Compound; System; Functional; Remark; Result
Si28B6P4O75 glass (a borophosphosilicate with Si, B and P in the atomic proportions 14:3:2); one HCl molecule, at one cell's bottleneck, in a ring of 8 Si, 2 B, 1 P and 11 O atoms, centred 1.31 Å from the nearest atom of the undisturbed glass, closest contact H to O 2.19 Å, at the transition state; r2SCAN+rVV10; "the glass is a bond-switching model; for the intact gas, which may also react with the glass"; "Bader charge of the molecule 0.01 e; bond length in the molecule 1.284 Å; largest displacement of an atom of the glass 1.77 Å; strain energy of the glass 1.20 eV"
amorphous SiO2 of low density; one H2O molecule, at one cell's bottleneck, in a ring of 9 Si and 9 O atoms, centred 2.33 Å from the nearest atom of the undisturbed glass, closest contact H to O 1.86 Å, at the transition state; r2SCAN+rVV10; the glass is a bond-switching model; "Bader charge of the molecule -0.03 e; longest bond length in the molecule 0.966 Å; largest displacement of an atom of the glass 0.36 Å; strain energy of the glass 0.22 eV"
a-SiCN:H with 21 at.% H (modeled as Si46N32C26H28); one H2 molecule, at one cell's bottleneck, in a ring of 6 Si, 3 C and 3 N atoms, centred 1.46 Å from the nearest atom of the undisturbed glass, closest contact H to H 1.81 Å, at the transition state; r2SCAN+rVV10; "the glass is a bond-switching model; for the intact gas, which may also react with the glass"; "Bader charge of the molecule -0.04 e; bond length in the molecule 0.740 Å; largest displacement of an atom of the glass 0.34 Å; strain energy of the glass 0.45 eV"
methyl-terminated OSG (SiCOH) with Me/Si ≈ 0.67 (Si27C18O45H54 cell); one Cl2 molecule, at one cell's bottleneck, centred 1.84 Å from the nearest atom of the undisturbed glass, closest contact Cl to H 2.53 Å, at the transition state; r2SCAN+rVV10; "the glass is a bond-switching model; for the intact gas, which may also react with the glass; a lower path may be missing"; "Bader charge of the molecule -0.02 e; bond length in the molecule 1.978 Å; largest displacement of an atom of the glass 1.58 Å; strain energy of the glass 0.52 eV"
amorphous Si40C44H60 (SiC:H, [H] = 42 at.%); one HF molecule, at one cell's bottleneck, centred 1.13 Å from the nearest atom of the undisturbed glass, closest contact H to H 1.68 Å, at the transition state; r2SCAN+rVV10; the glass is a bond-switching model; "Bader charge of the molecule -0.05 e; bond length in the molecule 0.945 Å; largest displacement of an atom of the glass 1.02 Å; strain energy of the glass 0.59 eV"